compound	symmetry	method	result
La₅Pt₂As	I4/mcm, no. 140	DFT (r2SCAN)	La–Pt nearest-neighbor distance 3.02 Å; La–As nearest-neighbor distance 3.31 Å
BaRu₂Ge₂B	P4/mmm, no. 123	DFT (r2SCAN)	Ru–B nearest-neighbor distance 2.09 Å; Ru–Ge nearest-neighbor distance 2.56 Å; Ba–B nearest-neighbor distance 3.19 Å
Tl₈SI₃Cl₃	R3̄m, no. 166	r2SCAN+rVV10	Tl–S nearest-neighbor distance 3.00 Å; Tl–Cl nearest-neighbor distance 3.17 Å; Tl–I nearest-neighbor distance 3.45 Å
CuMgMn3O8	Cm	r2SCAN+U	Mn–O nearest-neighbor distance 1.84 Å; Mg–O nearest-neighbor distance 1.93 Å; Cu–O nearest-neighbor distance 1.96 Å
LiPa₂Br₁₁	Ibam, no. 72	r2SCAN+rVV10	Pa–Br nearest-neighbor distance 2.63 Å; Li–Br nearest-neighbor distance 2.67 Å
RhGe2	C2/m	DFT (r2SCAN)	nearest-neighbour spacing d(Ge–Ge) 2.43 Å; Rh–Ge nearest-neighbor distance 2.48 Å
Y4CuTe2Se	P2/m	r2SCAN+rVV10	Y–Cu nearest-neighbor distance 2.81 Å; Y–Se nearest-neighbor distance 2.89 Å; Y–Te nearest-neighbor distance 3.06 Å
BaPuF₆	R3̄m, no. 166	r2SCAN+U	Pu–F nearest-neighbor distance 2.17 Å; Ba–F nearest-neighbor distance 2.59 Å
BaCaHgSb2	Cmc21	r2SCAN+rVV10	Hg–Sb nearest-neighbor distance 2.86 Å; Ca–Sb nearest-neighbor distance 3.16 Å; Ba–Sb nearest-neighbor distance 3.47 Å
K₃Ni₂SbO₆	C2/m, no. 12	r2SCAN+U	Sb–O nearest-neighbor distance 2.02 Å; Ni–O nearest-neighbor distance 2.13 Å; K–O nearest-neighbor distance 2.63 Å
SO₂ClF	Pca2₁, no. 29	r2SCAN+rVV10	S–O nearest-neighbor distance 1.42 Å; S–F nearest-neighbor distance 1.55 Å; S–Cl nearest-neighbor distance 1.99 Å
K₃Ca₂PtO₆	C2/m, no. 12	DFT (r2SCAN)	Pt–O nearest-neighbor distance 2.03 Å; Ca–O nearest-neighbor distance 2.34 Å; K–O nearest-neighbor distance 2.63 Å
Th₂Ni₂Te	C2/m, no. 12	DFT (r2SCAN)	nearest-neighbour spacing d(Ni–Ni) 2.34 Å; Th–Ni nearest-neighbor distance 2.73 Å; Th–Te nearest-neighbor distance 3.30 Å
MnAmO₃	Pnma, no. 62	r2SCAN+U	Mn–O nearest-neighbor distance 1.92 Å; Am–O nearest-neighbor distance 2.34 Å
MgPd₂PtB	P4/mmm, no. 123	DFT (r2SCAN)	Pt–B nearest-neighbor distance 2.06 Å; Pd–B nearest-neighbor distance 2.09 Å; Mg–Pd nearest-neighbor distance 2.94 Å
C₁₀H₂₂CoN₄O₁₆P₄	P1̄, no. 2	r2SCAN+U+rVV10	Co–O nearest-neighbor distance 2.06 Å
Ba₅In₂Al₃Sn	P6̄m2, no. 187	DFT (r2SCAN)	nearest-neighbour spacing d(Al–Al) 2.76 Å; In–Al nearest-neighbor distance 2.84 Å; Ba–In nearest-neighbor distance 3.56 Å; Ba–Sn nearest-neighbor distance 3.56 Å; Ba–Al nearest-neighbor distance 3.65 Å
MoCrRuPt	Pmmm, no. 47	DFT (r2SCAN)	Cr–Pt nearest-neighbor distance 2.68 Å; Mo–Ru nearest-neighbor distance 2.68 Å
Ba₆RhAu₃	P2₁/c, no. 14	DFT (r2SCAN)	Ba–Rh nearest-neighbor distance 2.99 Å; Ba–Au nearest-neighbor distance 3.21 Å
Nb2Pt9Cu	P4/mmm	DFT (r2SCAN)	Nb–Pt nearest-neighbor distance 2.69 Å; Pt–Cu nearest-neighbor distance 2.77 Å; nearest-neighbour spacing d(Pt–Pt) 2.77 Å
Pa₂AsON	P3m1, no. 156	DFT (r2SCAN)	Pa–N nearest-neighbor distance 2.24 Å; Pa–O nearest-neighbor distance 2.32 Å; Pa–As nearest-neighbor distance 2.97 Å
CaMnF₆	C2/m, no. 12	r2SCAN+U	Mn–F nearest-neighbor distance 1.81 Å; Ca–F nearest-neighbor distance 2.25 Å
TlSrLaBr₆	P3̄1c, no. 163	r2SCAN+rVV10	La–Br nearest-neighbor distance 2.95 Å; Sr–Br nearest-neighbor distance 3.04 Å; Tl–Br nearest-neighbor distance 3.29 Å
Ca4Bi2Sb	I-42d	r2SCAN+rVV10	Ca–Sb nearest-neighbor distance 3.18 Å; Ca–Bi nearest-neighbor distance 3.21 Å
Ba2Hg3Pd7O14	C2/m	DFT (r2SCAN)	Pd–O nearest-neighbor distance 1.98 Å; Hg–O nearest-neighbor distance 2.03 Å; Ba–O nearest-neighbor distance 2.66 Å
CsV2O4(IO3)3	Ima2	DFT (r2SCAN)	V–O nearest-neighbor distance 1.61 Å; I–O nearest-neighbor distance 1.79 Å; Cs–O nearest-neighbor distance 3.00 Å
BeO	P63/m	DFT (r2SCAN)	Be–O nearest-neighbor distance 1.58 Å
Sr₂Ni₃PtSb₄	P4̄m2, no. 115	DFT (r2SCAN)	Ni–Sb nearest-neighbor distance 2.55 Å; Pt–Sb nearest-neighbor distance 2.66 Å; Sr–Ni nearest-neighbor distance 3.39 Å
double perovskite Cs₂NaDyCl₆	-	r2SCAN+rVV10	Dy–Cl nearest-neighbor distance 2.61 Å; Na–Cl nearest-neighbor distance 2.70 Å; Cs–Cl nearest-neighbor distance 3.76 Å
Zr₂Pd₅Pt	Pbam, no. 55	DFT (r2SCAN)	Zr–Pt nearest-neighbor distance 2.81 Å; nearest-neighbour spacing d(Pd–Pd) 2.82 Å
Cs3Ag2InF9	P-3m1	DFT (r2SCAN)	In–F nearest-neighbor distance 2.09 Å; Ag–F nearest-neighbor distance 2.25 Å; Cs–F nearest-neighbor distance 3.08 Å
CaAu₅In₂	Immm, no. 71	DFT (r2SCAN)	Au–In nearest-neighbor distance 2.70 Å; Ca–Au nearest-neighbor distance 3.14 Å